monoclinic CsInTe₃ [No. 14], (010)-oriented surface, slab thickness = 13.3 Å | GGA-PBE | E_vac − E_VBM: 4.22 eV
Ni4SiGeO8 [F-43m] | GGA-PBE | harmonic mean of the directional hole effective masses: 1.600 m_0 | highest spin moment of any atom: 1.570 Bohr magnetons | excess enthalpy over a mechanical mixture of Fd3̄m Ni₂SiO₄ and Fd3̄m Ni₂GeO₄: 2.031 meV/atom
orthorhombic ZrTi₃Si₈ [No. 38], neutral silicon vacancy (VSi) (next to 6 Si, 4 Ti and 2 Zr), calculated in a cell of 36 atoms | GGA-PBE | D(E) averaged from about 0.4 eV below to about 0.4 eV above EF: 0.316 states/eV per atom
hexagonal Sn₃Ge₃N₈ [No. 174] | GGA-PBEsol (remark: doubtful) | formation energy: 0.08 eV atom⁻¹